DFT results

La2Pd2PBiO2 [P4mm, #99] by r2SCAN meta-GGA (remark: without LO-TO splitting) => highest-frequency Γ mode without LO–TO splitting 383 cm⁻¹
GaBiO2S [P4mm, #99] by vdW-DF2 (remark: without LO-TO splitting) => highest-frequency Γ mode without LO–TO splitting 455 cm⁻¹
Sn2InMg9 [P4/mmm, #123] by DFT (PBEsol) (remark: without LO-TO splitting) => highest-frequency Γ mode without LO–TO splitting 243 cm⁻¹
NbPd [Pmma] by r2SCAN meta-GGA (remark: without LO-TO splitting) => highest-frequency Γ mode without LO–TO splitting 214 cm⁻¹
Ag3AsO4 [R3c, #161] by DFT (PBEsol) (remark: without LO-TO splitting) => highest-frequency Γ mode without LO–TO splitting 754 cm⁻¹
Cd5S3Se2 [I-4m2], -2% uniaxial strain along [001] by HSE06 hybrid DFT (remark: without LO-TO splitting) => highest-frequency Γ mode without LO–TO splitting 280 cm⁻¹
MgLaPdSi2 [I-4m2] by DFT (PBEsol) (remark: without LO-TO splitting) => highest-frequency Γ mode without LO–TO splitting 414 cm⁻¹
CaZnSi [Imma] by PET-OMAD-S (machine-learned potential) (remark: without LO-TO splitting) => highest-frequency Γ mode without LO–TO splitting 262 cm⁻¹
K2CdCl2Br2 [I4/mmm], on the lattice of Rb2CdCl2Br2 by HSE06 hybrid DFT (remark: without LO-TO splitting) => highest-frequency Γ mode without LO–TO splitting 219 cm⁻¹
CaIr2SiGe [I4mm], -1% biaxial strain in the (100) plane by HSE06 hybrid DFT (remark: without LO-TO splitting) => highest-frequency Γ mode without LO–TO splitting 423 cm⁻¹
Ga5N3P2 [R3m, #160] by PET-MAD-S 1.6 (machine-learned potential) (remark: without LO-TO splitting) => highest-frequency Γ mode without LO–TO splitting 668 cm⁻¹
PbCaSe2 [R-3m, #166] by DFT (PBEsol) (remark: without LO-TO splitting) => highest-frequency Γ mode without LO–TO splitting 197 cm⁻¹
Bi2RbCsS4 [C2, #5], +2.4% shear strain between [100] and [010] by HSE06 hybrid DFT (remark: without LO-TO splitting) => highest-frequency Γ mode without LO–TO splitting 316 cm⁻¹
ordered In0.2Al0.8N [R-3m, #166], at 8 GPa by r2SCAN meta-GGA (remark: without LO-TO splitting) => highest-frequency Γ mode without LO–TO splitting 845 cm⁻¹
Ge2N2O [Cmc21, #36] by r2SCAN+D3(BJ)-ATM (remark: without LO-TO splitting) => highest-frequency Γ mode without LO–TO splitting 913 cm⁻¹
LuLaO3 [P-6m2, #187] by r2SCAN meta-GGA (remark: without LO-TO splitting) => highest-frequency Γ mode without LO–TO splitting 633 cm⁻¹
La3AlO [Pm-3m], +3.38% shear strain between [110] and [001] by DFT (PBEsol) (remark: without LO-TO splitting) => highest-frequency Γ mode without LO–TO splitting 375 cm⁻¹
ordered SrSe0.5Te0.5 [R3m, #160] by r2SCAN meta-GGA (remark: without LO-TO splitting) => highest-frequency Γ mode without LO–TO splitting 164 cm⁻¹
AlAgCl4 [I-4, #82] by PET-OMAD-S+D3(BJ) (machine-learned potential) (remark: doubtful: it relaxed to a cell whose proportions differ from the given one's by over 8%; without LO-TO splitting) => highest-frequency Γ mode without LO–TO splitting 476 cm⁻¹
LiNaKSb [R3m, #160] by MACE-MPA-0 (machine-learned potential) (remark: without LO-TO splitting) => highest-frequency Γ mode without LO–TO splitting 263 cm⁻¹
Nb4TaZrN6 [P-6m2, #187] by DFT (PBEsol) (remark: without LO-TO splitting) => highest-frequency Γ mode without LO–TO splitting 658 cm⁻¹
Pb2YSbO6 [C2/m, #12], +4.5% shear strain between [001] and [010] by vdW-DF2 (remark: without LO-TO splitting) => highest-frequency Γ mode without LO–TO splitting 662 cm⁻¹
PbSi7 [R3] by DFT (PBEsol) (remark: without LO-TO splitting) => highest-frequency Γ mode without LO–TO splitting 471 cm⁻¹
pyrite-type SiN2, +2% uniaxial strain along [111] by r2SCAN meta-GGA (remark: without LO-TO splitting) => highest-frequency Γ mode without LO–TO splitting 1008 cm⁻¹